Simulation summary

| compound | case | functional | remark | result |
|---|---|---|---|---|
| polar tetragonal (P4mm) KNbO3(001) slab between the (001) faces of two short-circuited aluminum electrodes | 17 cation planes thick, ending in KO, fcc Al strained to fit the film, abrupt single-domain model | RPBE on r2SCAN+rVV10 geometries | the same calculation in r2SCAN+rVV10 missed its lab check; an electrode reconstructed; sensitive to the k-mesh; carriers spilled into the film in r2SCAN+rVV10, so barriers and fields reflect a pinned band edge, not the interface; includes any change in the interface's bonding | change in the electron barrier on polarization switching (pointing away from the electrode minus toward it) 0.25 eV |
| a shorted capacitor of wurtzite AlN (0001) between NiAl(110) electrodes | 8 cation planes thick, CsCl-type NiAl strained to fit the film, abrupt single-domain model | PBEsol with a finer k-mesh on r2SCAN+rVV10 geometries | the same calculation in r2SCAN+rVV10 missed its lab check; the electrode is strained by up to 6.0%; includes any change in the interface's bonding | change in the electron barrier on polarization switching (pointing away from the electrode minus toward it) -0.41 eV |
| a shorted capacitor of wurtzite Al0.67Sc0.33N (0001) between Ti-ended TiN(111) electrodes | 6 cation planes thick, ordered alloy with zigzag chains of the rarer cation, rock-salt TiN strained to fit the film, abrupt single-domain model | PBEsol with a finer k-mesh on r2SCAN+rVV10 geometries | the same calculation in r2SCAN+rVV10 missed its lab check; the electrode is strained by up to 5.6%; the film is so thin that its interfaces distort its middle; a band edge may be pinned at the Fermi level; includes any change in the interface's bonding | change in the electron barrier on polarization switching (pointing away from the electrode minus toward it) -1.28 eV |
| (001)-oriented polar orthorhombic Hf0.5Zr0.5O2 (space group Pca2_1) between short-circuited (110)-oriented molybdenum electrodes | 8 cation planes thick, ordered alloy, bcc Mo strained to fit the film, abrupt single-domain model, polarization counted from cubic fluorite, with Y in place of all the outermost cations and 1/2 O removed for each outermost cation at its top interface, at the top electrode | RPBE on r2SCAN+rVV10 geometries | the same calculation in r2SCAN+rVV10 missed its lab check; includes any change in the interface's bonding | change in the electron barrier on polarization switching (pointing away from the electrode minus toward it) 2.03 eV |
| a shorted capacitor of polar (Pca21) ZrO2 (001) between Hf-ended HfN(111) electrodes | 8 cation planes thick, rock-salt HfN strained to fit the film, abrupt single-domain model, polarization counted from cubic fluorite | r2SCAN+rVV10 | this method missed its lab check; a band edge is near the Fermi level in r2SCAN+rVV10, so carriers may spill into the film; includes any change in the interface's bonding | change in the electron barrier on polarization switching (pointing away from the electrode minus toward it) 0.73 eV; change in the electron barrier on polarization switching (pointing away from the electrode minus toward it, scaled to a thick film) 0.96 eV; effective screening length 0.078 Å |
| wurtzite GaN(0001) capacitor with Ti-terminated TiB2(0001) electrodes under short-circuit boundary conditions | 8-cation-layer film, TiB2 electrodes (AlB2 structure) strained to the film's lattice, monodomain, sharp interfaces | LDA on r2SCAN+rVV10 geometries | the same calculation in r2SCAN+rVV10 missed its lab check; the electrode is strained by up to 5.2%; carriers spilled into the film in r2SCAN+rVV10, so barriers and fields reflect a pinned band edge, not the interface; includes any change in the interface's bonding | change in the electron barrier on polarization switching (pointing away from the electrode minus toward it) -0.83 eV |
| shorted capacitor of polar (Pca21) Hf0.5Zr0.5O2 (001) on Ti-ended TiN(111) and under W(110) | 8 cation planes thick, ordered alloy, rock-salt TiN and bcc W strained to fit the film, abrupt single-domain model, polarization counted from cubic fluorite, at the bottom electrode | PBEsol with a finer k-mesh on r2SCAN+rVV10 geometries | the same calculation in r2SCAN+rVV10 missed its lab check; includes any change in the interface's bonding | change in the electron barrier on polarization switching (pointing away from the electrode minus toward it) 0.53 eV |
| zero-bias junction of FE Hf0.5Zr0.5O2(111) (Pca2_1) with Mo-terminated MoN(0001) on both sides | 6 cation layers, ordered cation arrangement, NiAs-type MoN pseudomorphic to the film, single ferroelectric domain, abrupt junctions, P relative to centrosymmetric cubic fluorite | PBEsol on r2SCAN+rVV10 geometries | the same calculation in r2SCAN+rVV10 missed its lab check; the electrode is strained by up to 5.4%; includes any change in the interface's bonding | change in the electron barrier on polarization switching (pointing away from the electrode minus toward it) 0.24 eV |
| tetragonal (P4mm) BaTiO3(001) sandwiched between RuO2-terminated SrRuO3(001) electrodes under short-circuit conditions | 17 cation planes thick, ending in BaO, cubic perovskite SrRuO3 strained to fit the film, abrupt single-domain model, with Sr in place of all the outermost cations at its top interface, at the top electrode | LDA on r2SCAN+rVV10 geometries | the same calculation in r2SCAN+rVV10 missed its lab check; sensitive to spin; a band edge may be pinned at the Fermi level; includes any change in the interface's bonding | change in the electron barrier on polarization switching (pointing away from the electrode minus toward it) 0.72 eV |
| wurtzite-phase AlN (0001) layer between two grounded Ti-terminated TiN (111) contacts | thickness 12 cation planes, B1-TiN strained in plane to the ferroelectric, atomically sharp interfaces, monodomain | TASK on r2SCAN+rVV10 geometries | the same calculation in r2SCAN+rVV10 missed its lab check; sensitive to spin; includes any change in the interface's bonding | change in the electron barrier on polarization switching (pointing away from the electrode minus toward it) -0.53 eV |
| wurtzite AlN(0001) capacitor with B-terminated TiB2(0001) electrodes under short-circuit boundary conditions | 8-cation-layer film, TiB2 electrodes (AlB2 structure) strained to the film's lattice, monodomain, sharp interfaces | TASK on r2SCAN+rVV10 geometries | the same calculation in r2SCAN+rVV10 missed its lab check; includes any change in the interface's bonding | change in the electron barrier on polarization switching (pointing away from the electrode minus toward it) -1.34 eV |
| polar tetragonal (P4mm) PbTiO3(001) slab between the (001) faces of two short-circuited aluminum electrodes | 17 cation planes thick, ending in PbO, fcc Al strained to fit the film, abrupt single-domain model | LDA on r2SCAN+rVV10 geometries | the same calculation in r2SCAN+rVV10 missed its lab check; sensitive to the k-mesh; a band edge is near the Fermi level in r2SCAN+rVV10, so carriers may spill into the film; includes any change in the interface's bonding | change in the electron barrier on polarization switching (pointing away from the electrode minus toward it) 0.33 eV |
| zero-bias junction of FE Hf0.5Zr0.5O2(001) (Pca2_1) with Ti-terminated TiN(111) on both sides | 8 cation planes thick, ordered alloy, rock-salt TiN strained to fit the film, abrupt single-domain model, polarization counted from cubic fluorite, with 1/6 O removed for each outermost cation at its top interface, at the bottom electrode | PBEsol with a finer k-mesh on r2SCAN+rVV10 geometries | the same calculation in r2SCAN+rVV10 missed its lab check; a band edge is near the Fermi level in r2SCAN+rVV10, so carriers may spill into the film; includes any change in the interface's bonding | change in the electron barrier on polarization switching (pointing away from the electrode minus toward it) 0.25 eV |
| zero-bias junction of FE Hf0.5Zr0.5O2(001) (Pca2_1) with Ta-terminated TaC(111) on both sides | abrupt monodomain MFM stack, ordered alloy of 8 cation layers, rs-TaC strained to the ferroelectric's lattice, P with respect to cubic fluorite | LDA on r2SCAN+rVV10 geometries | the same calculation in r2SCAN+rVV10 missed its lab check; includes any change in the interface's bonding | change in the electron barrier on polarization switching (pointing away from the electrode minus toward it) -0.53 eV |
| polar tetragonal (P4mm) KNbO3(001) slab between the (001) faces of two short-circuited gold electrodes | 17 cation planes thick, ending in KO, fcc Au strained to fit the film, abrupt single-domain model | PBEsol with a finer k-mesh on r2SCAN+rVV10 geometries | the same calculation in r2SCAN+rVV10 missed its lab check; a band edge is near the Fermi level in r2SCAN+rVV10, so carriers may spill into the film; includes any change in the interface's bonding | change in the electron barrier on polarization switching (pointing away from the electrode minus toward it) 0.31 eV |
| a shorted capacitor of wurtzite AlN (0001) between Ta-ended TaC(111) electrodes | 8 cation planes thick, rock-salt TaC strained to fit the film, abrupt single-domain model | LDA on r2SCAN+rVV10 geometries | the same calculation in r2SCAN+rVV10 missed its lab check; includes any change in the interface's bonding | change in the electron barrier on polarization switching (pointing away from the electrode minus toward it) 0.78 eV |
| zero-bias junction of FE Hf0.5Zr0.5O2(001) (Pca2_1) with Ta-terminated TaN(111) on both sides | abrupt monodomain MFM stack, ordered alloy of 8 cation layers, rs-TaN strained to the ferroelectric's lattice, P with respect to cubic fluorite | RPBE on r2SCAN+rVV10 geometries | the same calculation in r2SCAN+rVV10 missed its lab check; an electrode reconstructed; includes any change in the interface's bonding | change in the electron barrier on polarization switching (pointing away from the electrode minus toward it) -0.60 eV |
| (001)-oriented polar orthorhombic HfO2 (space group Pca2_1) between short-circuited (0001)-oriented ruthenium electrodes | 8 cation layers thick, hcp Ru strained to match the film, abrupt interfaces, single domain, polarization relative to cubic fluorite | PBEsol with a finer k-mesh on r2SCAN+rVV10 geometries | the same calculation in r2SCAN+rVV10 missed its lab check; the electrode is strained by up to 6.4%; includes any change in the interface's bonding | change in the electron barrier on polarization switching (pointing away from the electrode minus toward it) -0.20 eV |
| a shorted capacitor of wurtzite Al0.67Sc0.33N (0001) between Pt(111) electrodes | 8 cation planes thick, ordered alloy with zigzag chains of the rarer cation, fcc Pt strained to fit the film, abrupt single-domain model, with 1/3 N added for each outermost cation at its top interface, at the bottom electrode | r2SCAN+rVV10 | this method missed its lab check; includes any change in the interface's bonding | change in the electron barrier on polarization switching (pointing away from the electrode minus toward it) -0.31 eV; change in the electron barrier on polarization switching (pointing away from the electrode minus toward it, scaled to a thick film) -0.31 eV; effective screening length -0.013 Å |
| a shorted capacitor of polar (Pca21) Hf0.5Zr0.5O2 (001) between W(110) electrodes | 8 cation planes thick, ordered alloy, bcc W strained to fit the film, abrupt single-domain model, polarization counted from cubic fluorite, with Ti in place of all the outermost cations at its top interface, at the top electrode | PBEsol with a finer k-mesh on r2SCAN+rVV10 geometries | the same calculation in r2SCAN+rVV10 missed its lab check; includes any change in the interface's bonding | change in the electron barrier on polarization switching (pointing away from the electrode minus toward it) -0.14 eV |
| wurtzite-phase Al0.75Y0.25N (0001) layer between two grounded Si-terminated NiSi2 (111) contacts | 8 cation planes thick, ordered alloy with zigzag chains of the rarer cation, fluorite-type NiSi2 strained to fit the film, abrupt single-domain model | r2SCAN+rVV10 | this method missed its lab check; includes any change in the interface's bonding | change in the electron barrier on polarization switching (pointing away from the electrode minus toward it) 0.36 eV; change in the electron barrier on polarization switching (pointing away from the electrode minus toward it, scaled to a thick film) 0.37 eV; effective screening length 0.014 Å |
| polar tetragonal (P4mm) PbTiO3(001) slab between the (001) faces of two short-circuited platinum electrodes | 17 cation planes thick, ending in TiO2, fcc Pt strained to fit the film, abrupt single-domain model, with Nb in place of all the outermost cations at its top interface, at the bottom electrode | PBEsol on r2SCAN+rVV10 geometries | the same calculation in r2SCAN+rVV10 missed its lab check; a band edge may be pinned at the Fermi level; includes any change in the interface's bonding | change in the electron barrier on polarization switching (pointing away from the electrode minus toward it) 0.34 eV |
| shorted ferroelectric capacitor with P4mm KNbO3(001) meeting the terminal Rh plane of RhAl(001) at both interfaces | 17 cation layers, NbO2-terminated, CsCl-type RhAl strained to match the film, abrupt interfaces, single domain | TASK on r2SCAN+rVV10 geometries | the same calculation in r2SCAN+rVV10 missed its lab check; the electrode is strained by up to 5.6%; sensitive to the k-mesh; carriers spilled into the film in r2SCAN+rVV10, so barriers and fields reflect a pinned band edge, not the interface; includes any change in the interface's bonding | change in the electron barrier on polarization switching (pointing away from the electrode minus toward it) 0.41 eV |
| a shorted capacitor of wurtzite AlN (0001) between MoO2-ended SrMoO3(001) electrodes | 8 cation planes thick, cubic perovskite SrMoO3 strained to fit the film, single domain | TASK on r2SCAN+rVV10 geometries | the same calculation in r2SCAN+rVV10 missed its lab check; an electrode reconstructed; an interface reacted; sensitive to spin; includes any change in the interface's bonding | change in the electron barrier on polarization switching (pointing away from the electrode minus toward it) 1.47 eV |